First-principles data

According to PBEsol, Sn₄Si₄C₅Ge₃ [Pm] has a density of states within about 0.4 eV of the Fermi level of 0.156 states/eV per atom.
According to r2SCAN+SOC, Bi₃La [Pm-3m] (remark: doubtful) has a density of states within about 0.4 eV of the Fermi level of 0.601 states/eV per atom.